compound  space group  case  method  remark  result
(100) Cu3Sr2O5 surface  Cmmm, No. 65  film thickness 3.9 Å  BLYP  doubtful: it includes the strain energy of another functional's geometry  surface energy γ 0.84 J m-2
YbBi2O4I  P4/mmm  neutral Bi-on-I antisite, 32-atom cell, from the pure elements  PBEsol  -  defect formation enthalpy ΔHf 2.69 eV
Ga3InN3As  Cm, No. 8  -  PBEsol  without LO-TO splitting  highest Γ-point phonon frequency 546 cm^-1
Ba2SiO2S2  P2_1/m, No. 11  arsenic substituting for sulfur (As_S) (5-fold site), substitution level 1/8  PET-OMat-S (machine-learned potential)  -  substitution energy 2.85 eV
CoAl2TeO8  Cmmm  -  PBEsol  -  net magnetization 0.08 μB/atom
Mn3Ge  P63/mmc  (10-11) surface, 12.0 Å film  HSE06  -  density of electronic states g(E) within roughly 0.2 eV on either side of the Fermi level 0.388 states/eV per atom; spin polarisation in the vicinity of the Fermi level -14.26 %; maximum site-projected spin moment 3.862 μB
YScIr  Pnma  -  PET-OMAD-S (machine-learned potential)  doubtful: it relaxed to a cell whose proportions differ from the given one's by over 8%  volume per atom 21.1 Å³ per atom
Zr5Ni3  P-4m2  -  EAM (force field)  -  volume per atom 18.2 Å³ per atom
H2MoO3Cl2  Pmn2_1, No. 31  niobium substituting for molybdenum (Nb_Mo), substitution level 1/4  HSE06  -  theoretical energy of the lowest unoccupied state relative to the highest occupied state 1.621 eV; net spin magnetization integrated over the cell 1 μB; maximum site-projected spin moment 0.637 μB
CaOBr  -  chlorine substituting for bromine (Cl_Br) in a sheet, substitution level 1/8  HISS  doubtful  E_vac − E_CBM 3.05 eV
PdSiS2Se  C2/m, No. 12  bismuth substituting for selenium (Bi_Se), substitution level 1/6  HSE03  -  theoretical energy of the lowest unoccupied state relative to the highest occupied state 0.731 eV; net spin magnetization integrated over the cell 1 μB; maximum site-projected spin moment 0.176 μB
(100) GaAu2MgBa surface  I-4m2, No. 119  film thickness 6.6 Å  r2SCAN  -  surface energy γ 0.79 J m-2
Mo3NbTi2N6  R3, No. 146  arsenic substituting for nitrogen (As_N) (site 1 of 2), substitution level 1/24  r2SCAN  -  density of electronic states g(E) within roughly 0.4 eV on either side of the Fermi level 0.347 states/eV per atom
(100) orthorhombic FeLuO3 surface  -  film thickness 8.3 Å  r2SCAN+rVV10  doubtful: it includes the strain energy of another functional's geometry  surface energy γ 1.59 J m-2
VMo2WSe8  P3m1, No. 156  tantalum substituting for molybdenum (Ta_Mo) (site 2 of 2), substitution level 1/6  r2SCAN  -  density of electronic states g(E) within roughly 0.4 eV on either side of the Fermi level 0.199 states/eV per atom; spin polarisation in the vicinity of the Fermi level -3.80 %; net spin magnetization integrated over the cell 2.964 μB; maximum site-projected spin moment 1.103 μB
(11-20) Ba2Li2PSb surface  P-6m2, No. 187  film thickness 7.0 Å  LDA  -  E_vac − E_CBM 2.66 eV
Ga6In2As5Sb3  P3m1, No. 156  germanium substituting for arsenic (Ge_As) (site 3 of 5), substitution level 1/15  optPBE-vdW  doubtful: it includes the strain energy of another functional's geometry  substitution energy 0.71 eV
AlCuCoTa  F-43m, No. 216  iridium substituting for cobalt (Ir_Co), substitution level 1/8  HSE06  -  substitution energy -1.79 eV
(11-20) SnInCu6 surface  P-6m2, No. 187  film thickness 13.6 Å  BEEF-vdW  doubtful: it includes the strain energy of another functional's geometry  surface energy γ 0.98 J m-2
FeZr2Si2  C2/m, No. 12  -  SG4  -  volume per atom 15.7 Å³ per atom
hafnon (hafnium silicate)  -  rhenium substituting for hafnium (Re_Hf), substitution level 1/8  PBEsol  doubtful  maximum site-projected spin moment 0.562 μB
Al11Re4  P-1, No. 2  -  r2SCAN+SOC  -  density of electronic states g(E) within roughly 0.4 eV on either side of the Fermi level 0.205 states/eV per atom
stannite Cu2ZnGeS4  I-42m  Sn substituting for S, 12.5% Sn  LDA  -  theoretical energy of the lowest unoccupied state relative to the highest occupied state 0.000 eV
(110) AlCoFe2 surface  F-43m, No. 216  film thickness 4.0 Å  HSE06  doubtful: it includes the strain energy of another functional's geometry  surface energy γ 1.83 J m-2
Sn2Pt3SSe9  P3m1  neutral Se vacancy (site 7 of 9), 45-atom cell, from the pure elements  r2SCAN+D3(BJ)  -  defect formation enthalpy ΔHf 1.55 eV
ordered Zr0.25Ti0.75O2  P-4m2, No. 115  neutral native titanium interstitial (Ti_i), 48-atom simulation cell, with respect to the elemental phases  vdW-DF-cx  doubtful: it includes the strain energy of another functional's geometry  defect formation enthalpy ΔHf -0.43 eV
ZrGe  Cmcm  -  PET-MAD-S 1.6 (machine-learned potential)  -  volume per atom 18.9 Å³ per atom
(110) NbTa2AsP2 surface  Amm2, No. 38  film thickness 9.5 Å  r2SCAN  -  work function 4.47 eV
(11-20) Hg2U surface  P6/mmm, No. 191  film thickness 7.6 Å  HSE06  -  density of electronic states g(E) within roughly 0.2 eV on either side of the Fermi level 0.527 states/eV per atom; spin polarisation in the vicinity of the Fermi level -17.54 %; maximum site-projected spin moment 2.749 μB
Sr4Au3Bi  I4/mmm  neutral Bi-on-Sr antisite, 32-atom cell, from the pure elements  r2SCAN  doubtful  defect formation enthalpy ΔHf 1.25 eV
thortveitite (scandium disilicate)  -  nickel substituting for scandium (Ni_Sc), substitution level 1/6  r2SCAN  -  a-axis length 6.471 Å; unit cell dimension b 8.460 Å; c 4.677 Å; average bond length at the dopant site (6 nearest neighbors) 2.031 Å; relative variation of the volume per atom -1.763 %
(10-10) MoVSi surface  P-62m, No. 189  film thickness 17.2 Å  r2SCAN  -  work function 4.57 eV